Simulation summary

wurtzite aluminum phosphide, Ge replacing P, substituted fraction x = 1/18; PBEsol; lattice constant a: 3.867 Å; lattice constant c: 6.397 Å; mean distance from the doped site to its 4 nearest neighbours: 2.449 Å; change in volume per atom: 0.852 %
CeLaTe6 (Amm2), sheet, 1 layer; PBE+D3; largest spin moment on one atom: 0.564 μB
6H-zinc sulfide(10-10), slab thickness = 7.5 Å; HSE06@PBE; calculated smallest direct gap: 2.197 eV; vs measured: bulk ZnS (6H, P63mc): band gap 3.84 eV
NbSi3C4 (P3m1); r2SCAN; lattice constant a: 3.147 Å; lattice constant c: 10.59 Å